Simulation summary

Formula; Symmetry; Theory; Result
tetragonal Na2CaMn2V2SiO12; I41/acd; r²SCAN; "highest magnetic moment on any atom 3.24 Bohr magnetons; Js 0.00 T; magnetic energy difference ΔE = E_other − EFM (lowest-energy other order) -6 meV per magnetic atom"
tetragonal intermetallic Co3Cu5In16; P4/mmm; r²SCAN; "highest magnetic moment on any atom 1.17 Bohr magnetons; Js 0.00 T; Fermi-level spin polarization magnitude 0.00 %"